Computed values

HfZrS2Se2, two-dimensional structure by HSE06@PBE → calculated smallest direct gap 1.638 eV
InSbSeTe2 in #8 by rev-vdW-DF2 → formation energy -0.22 eV/atom
Cd2Hg3ZnTe6 in #156, P3m1 order with 10% unlike pairs by PBEsol+D3 (remark: doubtful: it includes the strain energy of another functional's geometry) → formation energy -0.19 eV/atom
Pb2CeWS6 in #123 by DFT-LDA → calculated band gap 0.00 eV
Hf3Fe5B2 in #127 by DFT (PBE) → net magnetic moment 0.13 μB/atom
SnGeSi4N8 in #6, +3% biaxial strain in the (001) plane by DFT (PBEsol) → calculated band gap 2.37 eV
HfZrNbN3 in #44 by vdW-DF-C09 → density of states within about 0.2 eV of the Fermi level 0.320 states/eV per atom
Rb2PtC2 in #164, on the lattice of Cs2PtC2 by DFT (PBE) (remark: doubtful) → hole mass (harmonic mean over directions) 0.464 m_e
6H-ZnS by HSE06@PBE → calculated smallest direct gap 3.449 eV; vs measured: band gap 3.84 eV (6H)
CoNi2Si6 in #71, -1.5% biaxial strain in the (001) plane by DFT-LDA → longest distance from Co to its first shell of neighbours 2.280 Å, strain normal to the (001) plane 1.177 %
SrLaCuO4 in #65 by PET-OMAD-S (machine-learned potential) → volume 13.1 Å³/atom
GaAlN2 in #156 by DFT (PBEsol) → mean electron effective mass 0.22 m_e
MnFe2 in #12, -1.2% uniaxial strain along [001] by MEAM (force field) → energy relative to the unstrained cell 0.776 meV/atom, uniaxial stress, positive in tension -1.793 GPa
WPt in #51, -3% biaxial strain in the (100) plane by DFT (PBE) → volume 14.9 Å³/atom
CeRu4P12 in #204 by DFT-LDA (remark: without LO-TO splitting) → highest zone-center phonon frequency 438 cm-1
Pd2Ge in #194, at 4.5 GPa by DFT (PBEsol) → calculated band gap 0.00 eV